RbSc(SeO3)2 (P63mc) by r²SCAN -> static relative permittivity 9.7